Ca1 F6 Na2 Zn1 (Fm-3m, No. 225) was studied in BEEF-vdW, where its calculated smallest direct gap equals 4.711 eV.
Within RS-DDH, Al1 K1 O4 Si1 (I-4, No. 82) is found to have a calculated smallest direct gap of 8.837 eV.
K4SiCN4 (C2/m) was studied in HLE17, where its calculated smallest direct gap equals 2.020 eV.
Within DFT-r2SCAN, LuSc3GaN5 (R3m) is found to have a calculated smallest direct gap of 1.566 eV.
B2 Ba1 Hf1 O6 (R-3c, No. 167) was studied in DD-PBE0, where its calculated smallest direct gap equals 8.025 eV.
Mg2STe (I-42d) (at 2 GPa) was studied in evGW0@r2SCAN, where its calculated smallest direct gap equals 4.224 eV.
ordered Zr0.5Ti0.5SiO4 (Immm, No. 71) was studied in DD-RSH-CAM+SOC, where its calculated smallest direct gap equals 4.209 eV.
Be1 Cd3 O4 (I-42m, No. 121) (in the BeZn3O4 lattice) was studied in HISS, where its calculated smallest direct gap equals 2.917 eV.
γ-Ge2SiN4 (+1% equibiaxial strain in (111)) was studied in DFT-HSE06, where its calculated smallest direct gap equals 2.901 eV.
ordered Sn0.25Si0.75 (P-4m2, No. 115) was studied in DFT-PBEsol (remark: doubtful: the gap is so narrow that the bands may be crossed or inverted), where its calculated smallest direct gap equals 0.400 eV.
Within HISS, ScCu3In2O6 (P-3m1) is found to have a calculated smallest direct gap of 3.789 eV.
ordered Rb0.5Cs0.5ScTe2 (P-6m2, No. 187) was studied in DFT-r2SCAN, where its calculated smallest direct gap equals 1.715 eV.